DFT results

MgAs₂ (magnesium arsenide) (space group I4₁22); r2SCAN (remark: signs depend on the cell's orientation); d14 coefficient 2.1 pC/N
Fe3(SO4)2(OH)5·2H2O (space group P1); r2SCAN+U+rVV10 and HSE06 (remark: signs depend on the cell's orientation); d11 coefficient -0.6 pC/N; d12 coefficient 1.5 pC/N; d13 coefficient 3.6 pC/N; d14 coefficient 0.3 pC/N; d15 coefficient 10.3 pC/N; d16 coefficient 2.6 pC/N
Se2O2F2 (space group C2); r2SCAN+rVV10 and r2SCAN (remark: signs depend on the cell's orientation); d34 coefficient 18.2 pC/N; d36 coefficient -1.9 pC/N
YBiCu₂O₂S₂ (space group P4mm); r2SCAN (remark: signs depend on the cell's orientation); d15 coefficient -25.3 pC/N; d31 coefficient 1.8 pC/N; d33 coefficient -5.5 pC/N
Nb₂P₄O₁₅ (space group P2₁); r2SCAN (remark: signs depend on the cell's orientation); d34 coefficient 1.1 pC/N; d36 coefficient -0.9 pC/N
AgAlP₂Se₆ (space group C2); r2SCAN+rVV10 and r2SCAN (remark: signs depend on the cell's orientation); d14 coefficient 0.8 pC/N; d16 coefficient 6.0 pC/N; d21 coefficient 2.8 pC/N; d22 coefficient -2.8 pC/N; d23 coefficient 0.3 pC/N; d25 coefficient -1.1 pC/N
sodium uranyl tricarbonate (space group Cc); r2SCAN (remark: signs depend on the cell's orientation); d11 coefficient 2.6 pC/N; d12 coefficient -2.5 pC/N; d13 coefficient -0.1 pC/N; d15 coefficient -3.2 pC/N; d24 coefficient 2.8 pC/N; d26 coefficient -6.4 pC/N
Sr2MoO5 (space group P1); r2SCAN (remark: signs depend on the cell's orientation); d21 coefficient 0.0 pC/N; d22 coefficient 0.0 pC/N; d23 coefficient 0.0 pC/N; d24 coefficient 0.1 pC/N; d25 coefficient 1.2 pC/N; d26 coefficient -0.5 pC/N
Zn₃P₂S₈ (space group P4̄n2); r2SCAN (remark: signs depend on the cell's orientation); d15 coefficient 0.0 pC/N; d31 coefficient -0.1 pC/N
InAlP₂ (indium aluminum phosphide) (space group P4̄m2); r2SCAN (remark: signs depend on the cell's orientation); d15 coefficient -0.3 pC/N; d31 coefficient -0.3 pC/N
ZnRuTaO₆ (zinc ruthenium tantalum oxide) (space group P4₂nm); r2SCAN and HSE06 (remark: signs depend on the cell's orientation); d15 coefficient 5.8 pC/N; d31 coefficient 2.9 pC/N; d33 coefficient -3.4 pC/N
LaSiBO5 (space group P31); r2SCAN (remark: signs depend on the cell's orientation); d11 coefficient 1.8 pC/N; d14 coefficient 1.0 pC/N; d15 coefficient 1.2 pC/N; d22 coefficient 0.0 pC/N; d31 coefficient 2.8 pC/N; d33 coefficient -3.6 pC/N
lisitsynite (KSi₂BO₆); r2SCAN (remark: signs depend on the cell's orientation); d14 coefficient 2.2 pC/N; d25 coefficient 2.2 pC/N; d36 coefficient -1.7 pC/N
tin(II) oxysulfate (space group P4̄2₁c); r2SCAN (remark: signs depend on the cell's orientation); d14 coefficient -9.0 pC/N; d36 coefficient 7.0 pC/N
BaCu₂V₂O₈ (barium copper vanadium oxide) (space group I4̄2d); r2SCAN and HSE06 (remark: signs depend on the cell's orientation); d14 coefficient 1.0 pC/N; d36 coefficient -17.4 pC/N
ScNbO4 (space group Pnc2); r2SCAN (remark: signs depend on the cell's orientation); d15 coefficient 5.1 pC/N; d24 coefficient 35.8 pC/N; d31 coefficient -0.1 pC/N; d32 coefficient 0.9 pC/N; d33 coefficient 5.1 pC/N
monoclinic gallium(III) selenide; r2SCAN (remark: signs depend on the cell's orientation); d11 coefficient -2.9 pC/N; d12 coefficient 1.9 pC/N; d13 coefficient 0.7 pC/N; d15 coefficient -0.2 pC/N; d24 coefficient 5.2 pC/N; d26 coefficient 2.7 pC/N
CuBSeS (space group I2₁2₁2₁); r2SCAN (remark: signs depend on the cell's orientation); d14 coefficient 0.4 pC/N; d25 coefficient 0.2 pC/N; d36 coefficient 2.3 pC/N
Ba2CdAs2 (space group Cmc21); r2SCAN+rVV10 and r2SCAN (remark: signs depend on the cell's orientation); d15 coefficient -2.4 pC/N; d24 coefficient -19.1 pC/N; d31 coefficient -1.4 pC/N; d32 coefficient -14.5 pC/N; d33 coefficient 17.7 pC/N
Cu₂MgTiS₄ (copper magnesium titanium sulfide) (space group I4̄2m); r2SCAN (remark: signs depend on the cell's orientation); d14 coefficient -2.6 pC/N; d36 coefficient -7.4 pC/N
MgMnTi₂O₆ (magnesium manganese titanium oxide) (space group R3); r2SCAN+U and HSE06 (remark: signs depend on the cell's orientation); d11 coefficient 0.6 pC/N; d14 coefficient -0.7 pC/N; d15 coefficient 0.2 pC/N; d22 coefficient -0.1 pC/N; d31 coefficient -0.1 pC/N; d33 coefficient 1.0 pC/N
BaNbVO₆ (barium niobium vanadium oxide) (space group P3); r2SCAN (remark: signs depend on the cell's orientation); d11 coefficient -5.0 pC/N; d14 coefficient -10.5 pC/N; d15 coefficient 11.3 pC/N; d22 coefficient 4.5 pC/N; d31 coefficient 0.5 pC/N; d33 coefficient 2.8 pC/N
AlCrSbO₆ (space group P4₂nm); r2SCAN+U and HSE06 (remark: signs depend on the cell's orientation); d15 coefficient 0.8 pC/N; d31 coefficient -0.1 pC/N; d33 coefficient 0.3 pC/N
CdInAsS (space group R3m); r2SCAN+rVV10 and r2SCAN (remark: signs depend on the cell's orientation); d15 coefficient 2.2 pC/N; d22 coefficient 1.4 pC/N; d31 coefficient 0.9 pC/N; d33 coefficient -3.1 pC/N
Ba₂LaInO₅ (barium lanthanum indium oxide) (space group Cmc2₁); r2SCAN (remark: signs depend on the cell's orientation); d15 coefficient 5.5 pC/N; d24 coefficient -2.9 pC/N; d31 coefficient -1.1 pC/N; d32 coefficient 2.2 pC/N; d33 coefficient 0.5 pC/N
chalcopyrite CuBS₂; r2SCAN (remark: signs depend on the cell's orientation); d14 coefficient -0.4 pC/N; d36 coefficient -2.0 pC/N
SrB2Se4 (space group Cc); r2SCAN (remark: signs depend on the cell's orientation); d11 coefficient -0.3 pC/N; d12 coefficient -4.1 pC/N; d13 coefficient -0.3 pC/N; d15 coefficient 16.2 pC/N; d24 coefficient -2.9 pC/N; d26 coefficient -32.1 pC/N
ZnInAlTe₃Se (space group P1); r2SCAN+rVV10 and r2SCAN (remark: signs depend on the cell's orientation); d31 coefficient -0.3 pC/N; d32 coefficient -0.3 pC/N; d33 coefficient 0.5 pC/N; d34 coefficient -0.4 pC/N; d35 coefficient 0.2 pC/N; d36 coefficient -3.5 pC/N
PdGeS (space group Pca2₁); r2SCAN (remark: signs depend on the cell's orientation); d15 coefficient 5.2 pC/N; d24 coefficient 3.2 pC/N; d31 coefficient 3.1 pC/N; d32 coefficient -0.8 pC/N; d33 coefficient -1.3 pC/N
FeSi-type osmium monosilicide; r2SCAN (remark: signs depend on the cell's orientation); d14 coefficient -7.9 pC/N
Fe₂SeS₃ (space group Pm); r2SCAN (remark: signs depend on the cell's orientation); d11 coefficient -0.1 pC/N; d12 coefficient -0.5 pC/N; d13 coefficient -0.1 pC/N; d15 coefficient 0.3 pC/N; d24 coefficient 0.5 pC/N; d26 coefficient -0.4 pC/N
InGa₃N₄ (indium gallium nitride) (space group P3m1); r2SCAN (remark: signs depend on the cell's orientation); d15 coefficient -5.2 pC/N; d22 coefficient 1.3 pC/N; d31 coefficient -1.5 pC/N; d33 coefficient 2.8 pC/N